First-principles data

| Formula | Symmetry | Theory | Effective mass of electrons [m_e] |
|---|---|---|---|
| Li2TlMnCl8 | P-1 | r2SCAN+U | 1.50 |